Calculated properties

Q: What does DFT (PBE) give for Y2Al2GeSi (C2/m) (+3% biaxial strain in the (100) plane)?
A: The average volume per atom is 21.1 Å3/atom.

Task: estimate the MACE-MPA-0+D3(BJ) (machine-learned potential) result for Ga₃As₂Sb (Imm2) ((100) in-plane biaxial strain of -3%).
Answer: average volume per atom 23.7 Å3/atom